First-principles data

When MnB4 (C2/m) is measured, the density is 4.45 g/cm³ (X-ray density). Calculations on manganese tetraboride in Pnnm with DFT (PBE) yield a ρ_calc of 4.49 g/cm³, an energy relative to the most stable decomposition products of -65 meV/atom, an atomization energy per atom of 6.06 eV/atom and a N(E_F) of 0.08 per eV per atom.